First-principles data

## MgGeN2 (space group R3m, No. 160)
PBEsol results
G_VRH: 69.54 GPa
isotropic Young's modulus in the Voigt–Reuss–Hill (VRH) scheme: 178.6 GPa
C11: 259.8 GPa
C12: 93.28 GPa
C13: 59.04 GPa

## Mg3ZnCd2Cl6 (space group C2/m, No. 12)
LDA results
remark: doubtful: it includes the strain energy of another functional's geometry
mixing energy relative to MgCdCl2 and MgZnCl2 in the R-3m structure: 0.365 meV atom⁻¹